First-principles data

Hf₄S₃TeSe₄, freestanding sheet by GGA-PBE -> mean nearest-neighbor separation 2.615 Å, z_max − z_min of the atomic positions 3.493 Å, unit cell dimension a 3.744 Å, b-axis lattice constant 12.96 Å, mean nearest-neighbour (NN) distance of selenium for a coordination number of 3 2.683 Å, mean nearest-neighbour (NN) distance of tellurium for a coordination number of 3 2.905 Å
NbC, (001)-oriented film, film thickness ~9 Å by r²SCAN -> work function 3.52 eV
GaAlAs₂ (space group P3m1), neutral V_Al defect, 36-atom supercell at -0.8% equibiaxial strain parallel to (0001), pure elements as reservoirs by GGA-PBEsol -> E_form 3.56 eV
TiVN₂(1 1 0) (space group P4/mmm), thickness t = 8.3 Å by GGA-PBEsol -> mean density of states in a window of roughly ±0.2 eV centred on EF 0.669 states/eV per atom